Computed values

According to DFT-r2SCAN, ScInO₃ (No. 194) has a mean atoms-in-molecules (AIM) basin volume for Sc of 8.9 Å3, a mean atoms-in-molecules (AIM) basin volume for In of 12.2 Å3 and a mean atoms-in-molecules (AIM) basin volume for O of 14.3 Å3.
According to r²SCAN+rVV10, rosickyite (sulfur) has a mean atoms-in-molecules (AIM) basin volume for S of 25.5 Å3.
According to r²SCAN+rVV10, Y₃CBr₅ (No. 2) has a mean atoms-in-molecules (AIM) basin volume for Y of 15.6 Å3, a mean atoms-in-molecules (AIM) basin volume for C of 15.6 Å3 and a mean atoms-in-molecules (AIM) basin volume for Br of 36.8 Å3.
According to r²SCAN+rVV10, Sr₄Te₂SeS (No. 10) has a mean atoms-in-molecules (AIM) basin volume for Sr of 20.0 Å3, a mean atoms-in-molecules (AIM) basin volume for Te of 50.3 Å3, a mean atoms-in-molecules (AIM) basin volume for Se of 42.3 Å3 and a mean atoms-in-molecules (AIM) basin volume for S of 39.1 Å3.
At the r²SCAN+U level, Bi25FeO39 (P1) shows a mean atoms-in-molecules (AIM) basin volume for Bi of 20.2 Å3, a mean atoms-in-molecules (AIM) basin volume for Fe of 9.3 Å3 and a mean atoms-in-molecules (AIM) basin volume for O of 14.4 Å3.
According to DFT-r2SCAN, NdTl₃ (No. 221) has a mean atoms-in-molecules (AIM) basin volume for Nd of 22.3 Å3 and a mean atoms-in-molecules (AIM) basin volume for Tl of 29.3 Å3.
According to DFT-r2SCAN, Ti₂NbAl₅ (No. 139) has a mean atoms-in-molecules (AIM) basin volume for Ti of 12.7 Å3, a mean atoms-in-molecules (AIM) basin volume for Nb of 20.8 Å3 and a mean atoms-in-molecules (AIM) basin volume for Al of 16.2 Å3.
At the r²SCAN+rVV10 level, La7C2Bi3 (Cmmm) shows a mean atoms-in-molecules (AIM) basin volume for La of 25.0 Å3, a mean atoms-in-molecules (AIM) basin volume for C of 16.7 Å3 and a mean atoms-in-molecules (AIM) basin volume for Bi of 46.2 Å3.
According to DFT-r2SCAN, hexagonal lithium antimonide has a mean atoms-in-molecules (AIM) basin volume for Li of 4.2 Å3 and a mean atoms-in-molecules (AIM) basin volume for Sb of 66.5 Å3.
According to DFT-r2SCAN, La₃Pt₈Bi (No. 160) has a mean atoms-in-molecules (AIM) basin volume for La of 19.4 Å3, a mean atoms-in-molecules (AIM) basin volume for Pt of 19.8 Å3 and a mean atoms-in-molecules (AIM) basin volume for Bi of 23.0 Å3.
According to DFT-r2SCAN, Y5Cu2Bi (I4/mcm) has a mean atoms-in-molecules (AIM) basin volume for Y of 19.8 Å3, a mean atoms-in-molecules (AIM) basin volume for Cu of 30.4 Å3 and a mean atoms-in-molecules (AIM) basin volume for Bi of 44.3 Å3.
According to DFT-r2SCAN, LaRu2Si2N (I4/mmm) has a mean atoms-in-molecules (AIM) basin volume for La of 21.1 Å3, a mean atoms-in-molecules (AIM) basin volume for Ru of 20.6 Å3, a mean atoms-in-molecules (AIM) basin volume for Si of 9.0 Å3 and a mean atoms-in-molecules (AIM) basin volume for N of 15.8 Å3.